| crystal | symmetry | method | result |
|---|---|---|---|
| rock-salt lanthanum monotelluride | Fm-3m, #225 | DFT (PBEsol) | C44 7.93 GPa; Poisson's ratio νH in the Hill approximation 0.333 |
| zinc silicon nitride (ZnSiN2) | P3m1, #156 | DFT (PBEsol) | theoretical bandgap energy 0.77 eV |